Simulation summary

HSE06 on r²SCAN geometries run on InP:Sc (F-43m, [Sc] = 1.2×10²¹ cm⁻³, 6.25% of the In sublattice), non-SOC calculation, ordered array of charge-neutral dopants, undoped r2SCAN+rVV10 cell parameters (remark: not checked against measurements) finished: v_doped/v_undoped (conduction band velocity, supercell folding corrected, at the filling level for one electron per dopant) = 0.83, spectral weight of the unfolded conduction band at the level corresponding to one electron per dopant = 59 %, Sc character of the conduction band at the Fermi level corresponding to one electron per dopant = 15 %, projected weight of the undoped conduction band on the atom to be replaced, at the level one electron per dopant would reach = 3.5 %
LAK on r²SCAN geometries run on InAlP2 (P-4m2) with Cd on 6.25% of the Al sites (6.8×10²⁰ cm⁻³), ordered alloy, periodic array of neutral dopants, at the undoped r2SCAN lattice, no spin-orbit coupling (remark: not checked against measurements; the mass is rough, as the band is strongly mixed) finished: band velocity at the Fermi surface normalized to the undoped band's (corrected for the dopant array's band folding) = 0.91
TASK on r²SCAN geometries run on heavily doped β-Ga2O3 (C2/m) in which Se occupies 1.11% of the O positions (N_Se = 6.3×10²⁰ cm⁻³), neutral-dopant supercell, site adjacent to 3 Ga atoms (1 on tetrahedral sites), cell held at the pristine r2SCAN lattice, spin-orbit coupling omitted (remark: not checked against measurements) finished: v_doped/v_undoped (conduction band velocity, supercell folding corrected, at the filling level for one electron per dopant) = 1.01, spectral weight of the unfolded conduction band at the level corresponding to one electron per dopant = 98 %, Se character of the conduction band at the Fermi level corresponding to one electron per dopant = 0.8 %, projected weight of the undoped conduction band on the atom to be replaced, at the level one electron per dopant would reach = 0.5 %
HSE06 on r²SCAN+rVV10 geometries run on W-site-doped 2H-WSe2 (P63/mmc) with an atomic ratio Ru/(W + Ru) of 4.17% (6.7×10²⁰ cm⁻³), 3D bulk layered phase, charge-neutral ordered dopants, undoped r2SCAN+rVV10 cell, mm2 dopant site, no spin-orbit (remark: not checked against measurements; another form is close in energy, and other methods may prefer it) finished: v_doped/v_undoped (conduction band velocity, supercell folding corrected, at the filling level for one electron per dopant) = 1.02, spectral weight of the unfolded conduction band at the level corresponding to one electron per dopant = 60 %, Ru character of the conduction band at the Fermi level corresponding to one electron per dopant = 3.1 %, projected weight of the undoped conduction band on the atom to be replaced, at the level one electron per dopant would reach = 3.2 %